At the PBEsol level, HgAt2 (I-42d) (remark: doubtful) shows an orientationally averaged electronic relative permittivity εr,∞ of 8.307 and a directionally averaged long-wavelength refractive index of 2.882.
At the PBEsol level, BaLaMn2S5 (P4/mmm) (-1.5% biaxial strain in the (001) plane) shows a strain perpendicular to the (001) plane of 1.062 %.
According to SevenNet-0 (machine-learned potential), FeCo5Ga2 (I4/mmm) (+1% uniaxial strain along [100]) has an energy relative to the unstrained structure of 0.643 meV/atom and a σ (uniaxial, tension positive) of 1.761 GPa.
At the rev-vdW-DF2 level, GeSb2S4 (R3m) (+1.6% biaxial strain in the (0001) plane) shows a strain perpendicular to the (0001) plane of -1.748 %.
At the r2SCAN level, Sc3Ga2Al3P8 (Cmm2) (-0.8% biaxial strain in the (001) plane) shows a cell volume per atom of 22.3 Å^3/atom.
According to HSE06, CoRu2Sb (Fm-3m) (+3% biaxial strain in the (111) plane) has a N(E) within ~0.2 eV of EF of 0.291 states/eV per atom, a spin polarization ratio near the Fermi energy of 46.24 % and a largest single-site spin moment (m_max) of 2.262 Bohr magnetons.
According to r2SCAN, Cs2H2SSe (P-1) (P-1 order with 0% unlike pairs) (remark: doubtful: a label or description may not fit the structure that was computed) has a cell volume per atom of 32.4 Å^3/atom.
At the PET-OMat-S (machine-learned potential) level, MnFeCoNi (R3m) shows a cell volume per atom of 10.7 Å^3/atom.
At the HSE06 level, YbPdAs (P-62m) (remark: 4f levels left out) shows a calculated energy band gap of 0.00 eV.
At the PBEsol+D3(BJ) level, AgNCO (P21/m) (at 1.5 GPa) (remark: doubtful) shows an orientationally averaged effective hole mass (harmonic average) of 1.256 m0.
According to r2SCAN, ordered Si0.25Ge0.75 (P3m1) (-1.5% biaxial strain in the (0001) plane) has a cell volume per atom of 21.5 Å^3/atom.
According to LDA, Cl (Cmce) (at 1.5 GPa) has a lowest zone-center optical phonon frequency (negative if imaginary) of 36.31 1/cm.
According to PBEsol, Y2S2Se (Immm) (on the lattice of Bi2S2Se) has a mean nearest-neighbour distance of 2.753 Å and an Y-site bond length averaged over the 6 nearest neighbours of 2.818 Å.
According to PET-OMat-S (machine-learned potential), Mg3Y3RhCuZn (P-62m) has a formation enthalpy of -0.40 eV per atom.
According to PBEsol, CuInSn (C2/m) (on the lattice of AuInSn) has a mean nearest-neighbour distance of 2.730 Å and a Cu-site bond length averaged over the 7 nearest neighbours of 2.763 Å.
At the HSE06 level, MgGa2HfO6 (R3) (remark: doubtful: it includes the strain energy of another functional's geometry) shows a formation enthalpy of -2.63 eV per atom.
According to PET-OMAD-S+D3(BJ) (machine-learned potential), Ga2Al4As3Sb3 (P3m1) (remark: without LO-TO splitting) has a highest Γ-point phonon frequency of 367 1/cm.
At the r2SCAN level, B5PAs2Sb2 (I-4m2) shows a calculated minimum direct band gap of 0.688 eV.
In experiments on unstrained Ta2Al (Nb2Al type, P42/mnm), a = 9.828, c = 5.232 Å. In experiments on unstrained Ta2Al (P42/mnm), the density is 12.774 g/cm³ (X-ray). At the r2SCAN level, σ-Ta2Al (P42/mnm) (-0.5% uniaxial strain along [100]) shows a c-axis lattice parameter of 5.202 Å, a density of 12.70 g/cm^3, a mean nearest-neighbour distance of 2.652 Å, a minimum distance from Al to its nearest neighbors of 2.669 Å, a maximum distance from Al to its first-shell neighbors of 3.068 Å and an average transverse strain of 0.122 %.
At the WC level, ordered Zn0.8Hg0.2S0.8Te0.2 (Cm) (remark: doubtful: the gap is so narrow that the bands may be crossed or inverted) shows a calculated minimum direct band gap of 0.180 eV.
At the SevenNet-l3i5 (machine-learned potential) level, RbKSc2Sb2O (I4mm) (remark: without LO-TO splitting) shows a highest Γ-point phonon frequency of 291 1/cm.
According to PBEsol, ordered In0.25Ga0.75P0.25Sb0.75 (Amm2) (-1.5% biaxial strain in the (100) plane) has a 589 nm reflectivity of 43.70 %, a refractive index n (λ = 589 nm) of 4.254, a refractive index n (λ = 193 nm) of 0.778 and an optical extinction coefficient at a wavelength of 193 nm of 2.321.
According to HSE06, rhombohedral perovskite BiAlO3 (+1.2% uniaxial strain along [11-20]) has an effective mass of electrons of 0.35 m0.
According to r2SCAN+D3(BJ), C5H4N2O3S2 (P-1) (remark: doubtful) has an orientationally averaged effective hole mass (harmonic average) of 1.844 m0.
At the PBEsol level, LaYTa2O8 (C2) shows an effective mass of electrons of 1.33 m0.
According to PBEsol+D3(BJ), C2N4O4Te3 (C2/c) (+2% uniaxial strain along [100]) has a calculated minimum direct band gap of 0.798 eV.
According to rev-vdW-DF2, P3AsS6 (P21/m) has a cell volume per atom of 20.6 Å^3/atom.
According to rev-vdW-DF2+SOC, Mn3CoSn4 (P4/mmm) has a magnetic moment per atom of 1.20 μB per atom.
According to HSE06, SnB2O3F2 (P31m) has a cell volume per atom of 10.8 Å^3/atom.
At the ADP (force field) level, hcp copper (P63/mmc) (+1.5% biaxial strain in the (0001) plane) shows a lowest zone-center optical phonon frequency (negative if imaginary) of 117.2 1/cm.
According to BLYP, YGeTaO6 (P-31m) (remark: doubtful: it includes the strain energy of another functional's geometry) has an energy relative to the ordered P-31c structure of -2.777 meV/atom.
At the HSE06+BSE level, CClF3 (Cmc21) shows a lowest direct exciton binding energy of 4.340 eV, an energy of the first bright exciton of 6.761 eV and a 589 nm refractive index with excitonic contributions included of 1.493.